1. amorphous Ta2O5, reaction Ta-O + H2O → Ta-OH + H-O of one molecule with one Ta-O bond, at one 2.07 Å bond picked as typical, with the attacked Ta bonded to 6 O, and the leaving O to 3 Ta at angles of 106° and 106° to the bond, in the product: r2SCAN+rVV10 (remark: a learned potential made the glass; other bonds change too; the attacked bond doesn't fully break) leaving-group distance d(Ta–O_lg) at the attacked Ta 2.22 Å, distance between the attacked Ta and the O of the molecule 2.12 Å, distance between the attacking molecule's oxygen and the transferring hydrogen 3.61 Å, O(leaving)–H(transferred) distance 0.98 Å